- YIn₂GaO₆ (R3, No. 146), -2% [11̄00] uniaxial strain: DFT (PBE) strain energy 2.690 meV per atom, uniaxial stress (+ tensile, − compressive) -3.425 GPa
- TaSnS₃Se, 2D sheet, in-plane εxx = εyy = +2%: PET-MAD-S 1.6 (machine-learned potential) strain energy 7.121 meV per atom, avg. in-plane σ2D (tension > 0) 1.436 N/m
- CdZn₄S₄Se (R3m, No. 160), +0.75% equibiaxial strain in (0001): PET-MAD-S 1.6 (machine-learned potential) strain energy 0.984 meV per atom, ⟨σ∥⟩ (tension positive) 0.960 GPa
- Al₂PAs (R3m, No. 160), -0.5% [0001] uniaxial strain: GFN1-xTB (tight binding) strain energy 0.187 meV per atom, uniaxial stress (+ tensile, − compressive) -0.558 GPa
- WMo (Cmmm), -0.8% uniaxial strain along [001]: EAM (force field) strain energy 1.159 meV per atom, uniaxial stress (+ tensile, − compressive) -2.925 GPa
- NaMnBi (P4/nmm, No. 129), +1.5% equibiaxial strain in (110): PET-OMat-S (machine-learned potential) strain energy 1.367 meV per atom, ⟨σ∥⟩ (tension positive) 0.499 GPa
- Cr₃Mn₃Zn₂C₂ (P4̄m2, No. 115), -0.75% equibiaxial strain in (110): SevenNet-0 (machine-learned potential) strain energy 0.815 meV per atom, ⟨σ∥⟩ (tension positive) -1.516 GPa
- MgInAlO₄ (Imma, No. 74), +1% [001] uniaxial strain: BLYP strain energy 0.499 meV per atom, uniaxial stress (+ tensile, − compressive) 1.346 GPa
- tetragonal silver indium sulfide, +3% equibiaxial strain in (110): DFT (PBEsol) strain energy 11.28 meV per atom, ⟨σ∥⟩ (tension positive) 2.653 GPa
- 33R-silicon carbide (R3m, No. 160), +1% [11̄00] uniaxial strain: Tersoff (force field) strain energy 1.445 meV per atom, uniaxial stress (+ tensile, − compressive) 4.465 GPa
- rock-salt cesium iodide, (001) plane strained biaxially by +3%, remaining dimensions unchanged: PBE+D3(BJ) strain energy 8.028 meV per atom, ⟨σ∥⟩ (tension positive) 0.674 GPa
- NaLi₅P₂ (P3m1, No. 156), (0001) plane strained biaxially by +2%, remaining dimensions unchanged: DFT (PBEsol) strain energy 3.526 meV per atom, ⟨σ∥⟩ (tension positive) 1.933 GPa
- orthorhombic sodium fluoroborate, (100) plane strained biaxially by +1%, remaining dimensions unchanged: SevenNet-0+D3(BJ) (machine-learned potential) strain energy 0.548 meV per atom, ⟨σ∥⟩ (tension positive) 0.713 GPa
- Na₃CuO₃ (P4₂/mnm, No. 136), +0.75% equibiaxial strain in (110): SevenNet-0 (machine-learned potential) strain energy 0.527 meV per atom, ⟨σ∥⟩ (tension positive) 0.806 GPa
- zinc telluride (F4̄3m, No. 216), (001) plane strained biaxially by +2.4%, remaining dimensions unchanged: DFT (PBE) strain energy 9.158 meV per atom, ⟨σ∥⟩ (tension positive) 2.077 GPa
- CrCl3, sheet, -1.5% biaxial strain in its plane: SevenNet-l3i5 (machine-learned potential) strain energy 2.820 meV per atom, avg. in-plane σ2D (tension > 0) -0.773 N/m